[RPBE-D3//r2SCAN+rVV10] β-phase Si3N4(10-10) with 4.5 NH2 and 4.5 NH per square nanometre and PH3 adsorbed on it, coverage 0.76 per nm², intact (remark: not checked against measurements): E_ads (negative for stable adsorption) = -0.34 eV
[rev-vdW-DF2] (CH3)3CNH2 adsorbed on the Mo(110) surface precovered with 10.7 × 10^14 CO/cm², 1.12 nm² cell (remark: this method missed its lab check on clean surfaces): adsorption energy (negative values indicate binding) = -0.39 eV
[RPBE//rev-vdW-DF2] CH3CH2I on I/Ru(0001) at an I precoverage of 4.9 atoms/nm², 1.02 nm² cell (remark: the same calculation in rev-vdW-DF2 missed its lab check on clean surfaces): adsorption energy (negative values indicate binding) = 0.41 eV, change in adsorbate binding energy from the clean surface (positive = weakened, negative = strengthened) = 0.86 eV
[r2SCAN+rVV10//rev-vdW-DF2] SiH2I2 on the Si-terminated (111) surface of CoSi2 precovered with 9.0 Cl/nm², 1.12 nm² cell (remark: the same calculation in rev-vdW-DF2 missed its lab check on clean surfaces; the surface itself rearranges; may include a further rebuilding of the surface): adsorption energy (negative values indicate binding) = -0.40 eV, change in adsorbate binding energy from the clean surface (positive = weakened, negative = strengthened) = 0.13 eV
[optB88-vdW//rev-vdW-DF2] O2/Ir(100) adsorption system (remark: the same calculation in rev-vdW-DF2 missed its lab check): adsorption energy (negative values indicate binding) = -2.02 eV, formation energy referenced to gas-phase H2O and H2 = 2.75 eV